{"compound": "cubic RhIrHfSc", "space_group": "#216", "system": "ruthenium atom occupying a rhodium lattice site, substitution level 1/8", "method": "SOGGA", "remark": "doubtful: it includes the strain energy of another functional's geometry", "energy of substitution [eV]": 0.38}